Calculations on La2Pd6Sn (space group P-3m1) with rev-vdW-DF2 yield a DOS within ~0.2 eV of EF of 0.603 states/eV per atom.

With r2SCAN+SOC, we obtain for the (001) surface of Nb2VAu2 (space group I4/mmm) (22.8 Å film) a DOS within ~0.2 eV of EF of 0.791 states/eV per atom.

With r2SCAN meta-GGA, we obtain for the (110) surface of Fe2Co2Pd (space group I4/mmm) (t_film = 7.9 Å) a DOS within ~0.2 eV of EF of 0.632 states/eV per atom, a spin polarisation in the vicinity of the Fermi level of -55.13 % and a largest atomic spin magnetic moment of 3.067 μ_B.

Calculations on the (10-10) surface of BaPdIn (space group P-62m) (t_film = 20.1 Å) with r2SCAN+D3(BJ) yield a DOS within ~0.2 eV of EF of 0.514 states/eV per atom.

Calculations on the (110) surface of Ta2WMn (space group P4/mmm) (t_film = 4.4 Å) with PBEsol+SOC yield a DOS within ~0.2 eV of EF of 1.320 states/eV per atom, a largest atomic spin magnetic moment of 1.440 μ_B and a maximum absolute local orbital moment of 0.028 μ_B.

With r2SCAN+D3(BJ)-ATM, we obtain for the (110) surface of V3AsN (space group Cmcm) (8.8 Å film) a DOS within ~0.2 eV of EF of 0.772 states/eV per atom.

Calculations on the (010) surface of CaRh2B2 (space group Fddd) (t_film = 9.2 Å) with DFT (PBEsol) yield a DOS within ~0.2 eV of EF of 0.390 states/eV per atom.

Calculations on a (001)-oriented slab of Sc3GeS2 (thickness ≈ 11 Å, indexed as {110} in the underlying cubic cell, Ga substituted for the outermost Sc) with HSE06 hybrid DFT yield a DOS within ~0.2 eV of EF of 0.254 states/eV per atom.

Calculations on Y3Pt2AgIn3 (space group P-62m) with DFT-LDA yield a DOS within ~0.2 eV of EF of 0.536 states/eV per atom.

Calculations on the (001) surface of W2Cr (space group Cmcm) (t_film = 4.3 Å) with r2SCAN meta-GGA yield a DOS within ~0.2 eV of EF of 0.982 states/eV per atom.

With r2SCAN+rVV10, we obtain for the (110) surface of Co3CuAl4 (space group P2/m) (9.2 Å film) a DOS within ~0.2 eV of EF of 0.587 states/eV per atom.

Calculations on the (110) surface of Ti3Nb2Ru5 (space group P4/mmm) (t_film = 8.7 Å) with DFT-LDA yield a DOS within ~0.2 eV of EF of 0.737 states/eV per atom.

With DFT (PBEsol), we obtain for Mg3PtAu2 (space group P4/mmm) a DOS within ~0.2 eV of EF of 0.318 states/eV per atom, a G_VRH of 36.86 GPa, a Young's modulus (Voigt–Reuss–Hill average) of 98.86 GPa, a second-order elastic constant C11 of 122.8 GPa, a second-order elastic constant C12 of 97.14 GPa and a second-order elastic constant C13 of 91.82 GPa.

With BEEF-vdW, we obtain for a (110) film of Mg3Ir2Ag (about 11 Å thick (on the ordered crystal's own axes), with Au for the outermost Ag) a DOS within ~0.2 eV of EF of 0.432 states/eV per atom.

With r2SCAN+D3(BJ), we obtain for CaMgPt2Al (space group I-4m2) a DOS within ~0.2 eV of EF of 0.386 states/eV per atom.

Calculations on the (001) surface of AgCu4 (space group C2/m) (t_film = 8.2 Å) with HSE06 hybrid DFT (remark: doubtful) yield a DOS within ~0.2 eV of EF of 0.283 states/eV per atom.

With r2SCAN meta-GGA, we obtain for the (100) surface of Au4GaSnSb2 (space group I4/mmm) (t_film = 14.0 Å) (remark: doubtful) a DOS within ~0.2 eV of EF of 0.457 states/eV per atom.

With optB86b-vdW, we obtain for the (010) surface of Sc6IrAg5 (space group Cmmm) (21.4 Å film) a DOS within ~0.2 eV of EF of 0.863 states/eV per atom.

Calculations on La3GaO (space group C2/m) with r2SCAN+D3(BJ)-ATM yield a DOS within ~0.2 eV of EF of 0.772 states/eV per atom.

Calculations on the (10-10) surface of CoNi2Zn (space group R-3m) (t_film = 5.8 Å) with DFT (PBEsol) yield a DOS within ~0.2 eV of EF of 1.136 states/eV per atom, a spin polarisation in the vicinity of the Fermi level of -58.71 % and a largest atomic spin magnetic moment of 1.853 μ_B.

Calculations on Ba2PdAu6Si (space group R-3m) with HSE06 hybrid DFT yield a DOS within ~0.2 eV of EF of 0.353 states/eV per atom.

Calculations on the (11-20) surface of In5P3As2 (space group R-3m) (5.8 Å film) with BEEF-vdW yield a DOS within ~0.2 eV of EF of 0.513 states/eV per atom.

With r2SCAN meta-GGA, we obtain for VCr5 (space group Cmmm) a DOS within ~0.2 eV of EF of 0.521 states/eV per atom.

With r2SCAN meta-GGA, we obtain for the (110) surface of MgCoZn12 (space group C2/m) (t_film = 11.7 Å) a DOS within ~0.2 eV of EF of 0.294 states/eV per atom.

With r2SCAN+D3(BJ)-ATM, we obtain for the (10-10) surface of Mg3Y3RhPd2 (space group P-62m) (t_film = 6.3 Å) (remark: doubtful) a DOS within ~0.2 eV of EF of 0.661 states/eV per atom.

Calculations on the (010) surface of Hf2CuGe (space group P21/m) (t_film = 3.7 Å) with r2SCAN meta-GGA yield a DOS within ~0.2 eV of EF of 1.094 states/eV per atom.

Calculations on the (100) surface of MgLaIrGe2 (space group I-4m2) (t_film = 6.2 Å) with DFT (PBEsol) yield a DOS within ~0.2 eV of EF of 0.752 states/eV per atom.

Calculations on the (100) surface of Ni7Al (space group I4/mmm) (5.2 Å film) with r2SCAN meta-GGA yield a DOS within ~0.2 eV of EF of 1.151 states/eV per atom, a spin polarisation in the vicinity of the Fermi level of -71.40 % and a largest atomic spin magnetic moment of 0.853 μ_B.

With HSE06 hybrid DFT, we obtain for CaPt2AlSi (space group P4/nmm) a DOS within ~0.2 eV of EF of 0.469 states/eV per atom.

Calculations on the (001) surface of Ti3W (space group Cmcm) (t_film = 4.4 Å) with WC yield a DOS within ~0.2 eV of EF of 1.519 states/eV per atom.

Calculations on ScZr2Au6 (space group C2/m) with HSE12s yield a DOS within ~0.2 eV of EF of 0.309 states/eV per atom.

Calculations on Hf6VAs2 (space group P-62m) with WC yield a DOS within ~0.2 eV of EF of 0.717 states/eV per atom.